Simulation summary

Within PET-MAD-S 1.6 (machine-learned potential), intermetallic CsCdBi (P4/nmm) is found to have a lowest optical phonon at the zone centre (negative if imaginary) of 33.56 cm⁻¹.
sodium magnesium phosphate (I-4) (at a pressure of 20 GPa) was studied in M08-HX, where its calculated smallest direct gap equals 10.72 eV.
Within rVV10, rock-salt InSe (Fm-3m) (remark: doubtful) is found to have an energy relative to the R3m structure of 25.17 meV/atom.
Within DFT (PBEsol), La5YO9 (lanthanum yttrium oxide) (P3m1) is found to have a lowest optical phonon at the zone centre (negative if imaginary) of 51.45 cm⁻¹, a mean electronic relative permittivity of 4.841, a mean lattice thermal conductivity at 300 K of 2.412 W/(m K), a lattice thermal conductivity across the c axis at 300 K of 2.538 W/(m K), a lattice thermal conductivity along the c axis at 300 K of 2.161 W/(m K) and a mean lattice thermal conductivity at 300 K with a single isotope of each element of 2.413 W/(m K).
Within DFT (r2SCAN), Cd2MnI5Cl (Cm) is found to have a magnetic moment of 0.6 μB per atom.
Within DFT (r2SCAN), zinc telluride (F-43m) is found to have a mean lattice thermal conductivity at 300 K of 20.42 W/(m K) and a mean lattice thermal conductivity at 300 K with a single isotope of each element of 21.39 W/(m K). When it is measured, the thermal conductivity is 0.18 W/(cm K), or 18 W/(m K) (300 K, lattice part).
InAl2GaP2Sb2 (Pm) was studied in DFT (r2SCAN), where its density equals 4.363 g/cm³, its mean distance to the nearest neighbour equals 2.474 Å, its lattice constant a equals 6.853 Å, its lattice constant b equals 4.181 Å, its lattice constant c equals 7.225 Å and its β of the conventional cell equals 90.16 °.
Within hybrid DFT (HSE06), In4AlN5 (R3m) (remark: doubtful: two programs disagree under PBEsol) is found to have a formation energy of -0.2 eV per atom.